{"formula": "diplatinum silicide", "sg": "I4/mmm, No. 139", "measured": "density 15.196 g/cm³ (α, ZrH2 type, at 34 at.% Si, X-ray density)", "xc": "r2SCAN", "crystallographic density D_x [g/cm³]": 15.00, "decomposition energy ΔE_d (compound minus competing phases) [meV per atom]": -72, "energy of cohesion [eV atom⁻¹]": 6.09, "total DOS at the Fermi energy [per eV per atom]": 0.23}
{"formula": "ScZr2Bi", "sg": "P42/mmc, No. 131", "xc": "r2SCAN", "crystallographic density D_x [g/cm³]": 7.82, "decomposition energy ΔE_d (compound minus competing phases) [meV per atom]": 163, "energy of cohesion [eV atom⁻¹]": 4.71, "total DOS at the Fermi energy [per eV per atom]": 0.98}
{"formula": "Ta2V3Mn", "sg": "R-3m, No. 166", "xc": "r²SCAN+rVV10", "crystallographic density D_x [g/cm³]": 11.02, "decomposition energy ΔE_d (compound minus competing phases) [meV per atom]": -39, "energy of cohesion [eV atom⁻¹]": 6.02, "total DOS at the Fermi energy [per eV per atom]": 0.39}
{"formula": "Rb2CdO2", "sg": "Pbcn, No. 60", "xc": "r²SCAN+rVV10", "crystallographic density D_x [g/cm³]": 5.06, "decomposition energy ΔE_d (compound minus competing phases) [meV per atom]": -20, "energy of cohesion [eV atom⁻¹]": 3.03}
{"formula": "Ti3Sn2O10", "sg": "P-421m", "xc": "r2SCAN", "crystallographic density D_x [g/cm³]": 5.40, "decomposition energy ΔE_d (compound minus competing phases) [meV per atom]": 26, "energy of cohesion [eV atom⁻¹]": 5.98}
{"formula": "Fe2WO6", "sg": "Pbcn", "xc": "r²SCAN+U", "crystallographic density D_x [g/cm³]": 6.69, "decomposition energy ΔE_d (compound minus competing phases) [meV per atom]": 13}
{"formula": "Zn2Te3O8", "sg": "C2/c, No. 15", "xc": "r2SCAN", "crystallographic density D_x [g/cm³]": 5.54, "decomposition energy ΔE_d (compound minus competing phases) [meV per atom]": -15, "energy of cohesion [eV atom⁻¹]": 3.78}
{"formula": "Mg3HfIr4", "sg": "P4/mmm, No. 123", "xc": "r2SCAN", "crystallographic density D_x [g/cm³]": 13.85, "decomposition energy ΔE_d (compound minus competing phases) [meV per atom]": 8, "energy of cohesion [eV atom⁻¹]": 5.66, "total DOS at the Fermi energy [per eV per atom]": 0.32}